compound; symmetry; method; atomic volume [Å^3/atom]
orthorhombic GdIrGe2; Immm, orthorhombic; r2SCAN; 19.2